At the r²SCAN level, the CuSbSc (10-14) surface in R3m shows an E_surf of 1.25 J/m^2.
According to r²SCAN, GeMo3 in P4/nmm has a volume per atom of 15.4 Å³ per atom.
At the r2SCANh level, K16OsS40Ti15 in P1 shows a formation energy of -1.52 eV atom⁻¹.
According to r²SCAN, C6CaLiSiZn in P-3m1 has a calculated band-gap energy of 0.00 eV.
At the r²SCAN level, As2Zr3 in Pnma shows a formation energy of -1.20 eV atom⁻¹.
According to r2SCAN+rVV10, the LaO4V (112) surface in I41/a has an E_surf of 1.03 J/m^2.
At the r²SCAN level, CsRu2P2 in I4/mmm shows a total magnetic moment per atom of 0.00 μ_B/atom.
According to r²SCAN, Al7Dy6Ni16 in Fm-3m has a decomposition energy (negative if stable) of 11 meV/atom.
According to RPBE, the CeFe4Si4Th3 (001) surface in P4mm (remark: on the Th side of (001), next to Th) has a RPBE activation energy for N2 dissociation from the gas phase of 0.37 eV.
At the r2SCAN+rVV10 level, ordered Hg0.25Zn0.75Se in P-43m shows a G of 23 GPa and an elastic modulus of 62 GPa.
According to r²SCAN, Sc2Hf4GeSe12 in C2/m (face: (1 3 2)) has a weighted surface energy of the Wulff shape of 0.15 J/m^2, a dominant facet family's share of the equilibrium crystal shape (ECS) area of 80 %, a flatness of the crystal's equilibrium form of 6.83, an elongation of the Wulff shape of 1.3, a sphericity of the Wulff shape of 0.49 and a 5 nm particle formation energy of -1.430 eV atom⁻¹.
According to r2SCAN+rVV10, AgKMgTe2 in I-4m2 has a volume per atom of 30.2 Å³ per atom.
According to r²SCAN, HfPt3Ag2 in P4mm has a volumetric mass density of 16.45 g/cc, a decomposition energy (negative if stable) of 105 meV/atom, a crystal binding energy relative to isolated atoms of 5.52 eV atom⁻¹ and a DOS at EF of 0.13 per eV per atom.
According to r²SCAN, NaIrO3 in Cmcm has a maximum local moment m_max of 0.37 μB, a spontaneous magnetization of 0.00 T, an absolute spin polarisation at the Fermi level of 0.00 % and an energy advantage of parallel spin alignment over the best alternative arrangement of -6 meV per magnetic atom.
According to RPBE, the (010) surface of Nb3Rh2B4 in Immm has an Ead of O using RPBE of 0.08 eV, a CO adsorption energy (RPBE) of -1.49 eV and a RPBE-calculated ΔE_ads(O) − ΔE_ads(CO) of 1.57 eV.
At the r²SCAN level, Ruddlesden–Popper O7Sn2Sr3 in Cmc21 shows a formation energy of -2.58 eV atom⁻¹.
According to r²SCAN, As17PtSi18V18 in P4mm has a volume per atom of 14.3 Å³ per atom.
At the r2SCAN+rVV10 level, GaNY3 in Pm-3m shows a volume per atom of 21.1 Å³ per atom.
At the r²SCAN level, AlAs4CuSi2 in I-4 shows an ion-clamped dielectric constant (r²SCAN) of 12.01.
At the r²SCAN level, PW3 in P4/nmm shows a formation energy of -0.10 eV atom⁻¹.
At the HSE level, Ca2Cl31Dy15I16 in P1 (remark: 4f levels left out) shows a calculated Eg (with SOC) of 1.13 eV.
At the r²SCAN level, AlYZr in I4/mmm shows a volumetric mass density of 4.60 g/cc, a decomposition energy (negative if stable) of 73 meV/atom, a crystal binding energy relative to isolated atoms of 4.78 eV atom⁻¹ and a DOS at EF of 0.83 per eV per atom.
At the r2SCAN+rVV10 level, Au7F48HgSb7Tc in P1 shows a K0 of 23 GPa.
According to r²SCAN, Pt2Se3Tl in P-3m1 has a total magnetic moment per atom of 0.00 μ_B/atom.
According to HSE, AsGeS4Zr2 in P-3m1 (no spin) has a calculated band-gap energy of 0.72 eV.
According to r²SCAN, the Sc2Y (10-11) surface in P6/mmm has an E_surf of 1.12 J/m^2.
According to r²SCAN, HfLu3O12V4 in P21/m has a K0 of 197 GPa.
According to r²SCAN, Al4Ba6Mg19 in Immm has a formation energy of -0.13 eV atom⁻¹.
According to r²SCAN, Ca2AuBi in P21/m has a volume per atom of 28.5 Å³ per atom.
According to r²SCAN, Mn4Rh3Te4 in Pmm2 (remark: the magnetic order is undecided) has a maximum local moment m_max of 4.20 μB, a spontaneous magnetization of 0.45 T, an absolute spin polarisation at the Fermi level of 4 % and an energy advantage of parallel spin alignment over the best alternative arrangement of -106 meV per magnetic atom.
At the r²SCAN level, the Ge3Ir23O3 (001) surface in P-1 (slab: large) shows an energy of hydrogen adsorption with the regularized-restored SCAN (r²SCAN) functional of -0.80 eV, an E_ads of OOH (r2SCAN) of 3.96 eV and a r2SCAN adsorption energy of H relative to that of OOH of -4.76 eV.
According to DD-r2SCANH with spin-orbit coupling, Zr4O6(OH)4·H2O in Cc has an offset of the lowest direct gap above the band gap computed with DD-r²SCANH of 0.00 eV.